DFT results

Ce2(SeO3)3 in Pnma | HSE06 | computed direct gap Eg^dir 3.89 eV
TiI2Cl in Cmcm | r2SCAN+U+rVV10 | computed direct gap Eg^dir 1.57 eV | computed band gap including spin-orbit coupling 1.46 eV
Na2CuCoF6 (sodium copper cobalt fluoride) in P21/c | HSE06 | computed direct gap Eg^dir 3.53 eV
GdPaO4 (gadolinium protactinium oxide) in R-3m | HSE06 | computed direct gap Eg^dir 5.04 eV | computed band gap including spin-orbit coupling 4.80 eV
RbRuAsO6 in P312 | HSE06 | computed direct gap Eg^dir 1.76 eV | computed band gap including spin-orbit coupling 1.68 eV
Fr2(O2)F6 in P1 | r2SCAN | computed direct gap Eg^dir 1.90 eV | computed band gap including spin-orbit coupling 1.89 eV | computed minimum vertical band gap in the presence of SOC 1.89 eV
KGaMo2O8 (potassium gallium molybdenum oxide) in C2/c | r2SCAN | computed direct gap Eg^dir 4.38 eV
KMn(HSO4)(SO4)·2H2O in P1 | HSE06 | computed direct gap Eg^dir 5.82 eV